Simulation summary

crystal & symmetry & case & method & remark & theoretical E$_{gap}$ [eV] & expt. \\
\hline
SrPb2Te3 & Immm & on the lattice of SrSn2Te3 & GW (G₀W₀@HSE06) & - & 1.6 & - \\
Al$_3$BAs$_4$ & R3m & - & HSE06 & - & 1.1 & - \\
V2C & I4/mcm & on the lattice of V2B & rev-vdW-DF2 & - & 0.0 & unstrained VC0.5 (alloy, orthorhombic, Pbcn): band gap 0 eV (a metal, no gap) \\
V2InO6 & C2/m & +0.75% biaxial strain in the (001) plane & HSE06 & - & 0.0 & - \\
BaIr$_2$B$_2$ & I4/mmm & - & HSEsol & - & 0.0 & - \\
MgBr2 & I-42d & - & GW (G₀W₀@r2SCAN) & - & 7.1 & MgBr2 (P-3m1): band gap 8.2 eV \\
MgAg$_2$TeSe$_4$ & Cmmm & - & SCAN+rVV10 & - & 0.0 & - \\
Au3Ni4In2 & C2/m & +2% biaxial strain in the (001) plane, other dimensions held & HSE06 & - & 0.0 & - \\
WPtS3Se & Pm & - & HSE06 & - & 0.0 & - \\
Ti4MoGeSi2 & Imm2 & +2.4% biaxial strain in the (001) plane & HSE06 & - & 0.0 & - \\
BaSrGa$_2$F$_{10}$ & C2 & - & HSE06 & - & 8.2 & - \\
Fe$_6$IrGa & R-3m & - & PBEsol & - & 0.0 & - \\
NbPt$_6$Zn & P4/mmm & - & LDA+SOC & - & 0.0 & - \\
Hf$_3$Ti$_2$Se$_9$Te & P3m1 & under 4.5 GPa pressure & HSE06 & - & 0.0 & - \\
GeH$_2$ClI & Pna2$_1$ & - & HSE06+D3 & - & 4.7 & - \\
Ti4Co3IrP4 & P-43m & - & GW (G₀W₀@HSE06) & - & 1.5 & - \\
C$_5$H$_5$NO$_3$ & Pnma & under 2 GPa pressure & HSE06+D3(BJ) & - & 4.9 & - \\
Ni$_4$HfSi$_3$ & Cmm2 & - & HSE06 & doubtful: it relaxed to a cell whose proportions differ from the given one's by over 8% & 0.0 & - \\
pyrite IrSe$_2$ & - & - & LDA & - & 0.0 & IrSe2 (Pnma): optical gap 1.0 eV (298 K, approximate) \\
anti-ThCr2Si2-type Gd$_2$BiO$_2$ & - & under +4.5% shear between [100] and [001] & HSE06 & - & 0.0 & - \\
Ga$_3$AlNAs$_3$ & R3m & - & LAK & - & 0.0 & - \\
C11b Cr2Al & I4/mmm & +1% uniaxial strain along [001] & TM & - & 0.0 & - \\
TiAu$_6$Al$_6$ & Immm & - & vdW-DF-cx & - & 0.0 & - \\
CaIn$_2$Te$_4$ & I422 & biaxially strained by -1.5% in the (001) plane & HSE06 & - & 1.4 & - \\
PbGe3 & P-4m2 & on the lattice of SnGe3 & HSEsol & - & 0.0 & - \\
Ca$_3$Sc$_3$Ge$_2$TaO$_{14}$ & P321 & - & r2SCAN & - & 4.8 & - \\
Al$_3$N$_2$As & Cmc2$_1$ & biaxially strained by +2.25% in the (001) plane & DD-r2SCANH & - & 2.8 & - \\
Cr$_2$NiPt$_5$ & I4/mmm & - & HSE06 & - & 0.0 & - \\
SiTe & C2 & +1% uniaxial strain along [100], other dimensions held & r2SCAN+D4 & - & 0.3 & unstrained SiTe (amorphous): optical gap 1.24 eV (mobility edge to mobility edge transition, pump-probe reflectivity) \\
Zr2FeRh & P4/mmm & - & r2SCAN & - & 0.0 & - \\
CuFeP2 & P21/m & - & r2SCAN & - & 0.0 & - \\
Cs$_2$KMoBr$_6$ & Fm-3m & - & PBEsol & - & 1.3 & - \\